Simulation summary

* elemental silicon, Cr–C defect pair (Cr_i–C_Si), charge 0, spin 2, about Cs symmetry, nucleus: Si with 4 Si at 2.35 to 2.38 Å, 5.02 Å from the atom with the most spin, mean of 2 alike: DD-PBE0 on HSE06 geometries N↑ − N↓ in the atom's Voronoi cell 0.015 electrons